SrBaSeTe [R3m], (11-20)-oriented surface, 7.0 Å film by r²SCAN -> calculated energy band gap 1.54 eV
Hf4TiZn5 [P4/mmm], (110) surface, 6.8 Å film by GGA-PBEsol -> work function 4.37 eV
Ti4SiC2S [P-6m2], neutral vacant silicon site (Va_Si), 32-atom cell by HSE -> DOS near E_F (about ±0.4 eV) 0.318 states/eV per atom
NiRhPd3 [Cm] by GGA-PBEsol -> DOS near E_F (about ±0.4 eV) 1.576 states/eV per atom, spin polarization P close to the Fermi level -18.84 %, largest on-site spin moment 0.837 Bohr magnetons, excess enthalpy over a mechanical mixture of I4/m Rh4Ni and I4/m Pd4Ni 47.47 meV per atom
CdAl2SnO6 [P-3m1], neutral O vacancy (next to 3 Al), 30-atom cell, from the pure elements by rev-vdW-DF2 -> formation energy E_f 6.45 eV
Co3Fe [I4/mmm] by GGA-PBEsol -> bulk elastic modulus 229 GPa
GaTa5Si2 [Fmmm], zinc atom occupying a gallium lattice site (Zn_Ga), 1 in 4 by GGA-PBEsol -> DOS near E_F (about ±0.4 eV) 0.315 states/eV per atom
Nb4GaC2 [R-3m], neutral Nb vacancy (site 2 of 2), 28-atom cell, from the pure elements by GGA-PBEsol -> formation energy E_f 3.67 eV
RhCo3Sb8 [P1] by r²SCAN -> mean bond length at the Co site for 6-fold coordination 2.555 Å
Ba2GeP2 [P21/c], indium atom occupying a germanium lattice site (In_Ge), 1 in 8 by M11 (remark: doubtful) -> calculated max. energy gap near E_F 4.354 eV, calculated energy separation between the highest filled and lowest empty states 4.354 eV
ZnGaInO4 [R3m], rhenium atom occupying a gallium lattice site (Re_Ga), 1 in 4 by optB88-vdW -> calculated max. energy gap near E_F 1.111 eV, calculated energy separation between the highest filled and lowest empty states 0.000 eV [measured: undoped ZnGaInO4 (R-3m): band gap = 3.5 eV (single crystal)]
InAl3P3As [Cm], (010) surface, 6.0 Å film by GGA-PBEsol -> ionization energy 5.48 eV
Sn2GeSe3 [P3m1], (11-20)-oriented surface, 4.1 Å film by r²SCAN -> ionization energy 4.95 eV
NiAl17Fe6Zr12 [C2] by r²SCAN (remark: not the ground state) -> DOS near E_F (about ±0.4 eV) 0.726 states/eV per atom, spin polarization P close to the Fermi level 2.59 %, largest on-site spin moment 2.613 Bohr magnetons
VRuO3 [P-1], (010) surface, 12.7 Å film by r²SCAN (remark: doubtful) -> DOS near E_F (about ±0.2 eV) 0.337 states/eV per atom, spin polarization P close to the Fermi level 85.34 %, largest on-site spin moment 1.388 Bohr magnetons
Sn2InPd3 [Cmcm], (1 0 0)-oriented surface, 12.2 Å film by HSE -> calculated energy band gap 0.00 eV
Bi2HgSn2 [P-1], (1 0 0)-oriented surface, 8.8 Å film by SCAN+rVV10 -> calculated energy band gap 0.00 eV
Al2Ru [I4/mmm] by r²SCAN -> volume per atom 13.7 Å³ per atom
Ni2PtCo3Fe6 [Imm2] by GGA-PBEsol -> DOS near E_F (about ±0.4 eV) 1.174 states/eV per atom, spin polarization P close to the Fermi level -24.08 %, largest on-site spin moment 2.604 Bohr magnetons
V3Mo2Rh [P4/mmm], neutral Mo vacancy, 24-atom cell by GGA-PBEsol -> DOS near E_F (about ±0.4 eV) 1.007 states/eV per atom
MgFe4Rh5 [P4/mmm], (110) surface, 4.2 Å film by GGA-PBEsol -> work function 4.74 eV
PbCd2ZnSe4 [Cm] by r2SCAN+rVV10 -> calculated max. energy gap near E_F 0.539 eV, calculated energy separation between the highest filled and lowest empty states 0.539 eV
Cs2KRbMg2Cd2Sb4 [Fmm2] by GGA-PBEsol -> E_f -0.51 eV atom⁻¹
IrNbMg2 [F-43m], (1 1 0)-oriented surface, 13.5 Å film by N12 (remark: doubtful: it includes the strain energy of another functional's geometry) -> γ_surf 2.03 J m⁻²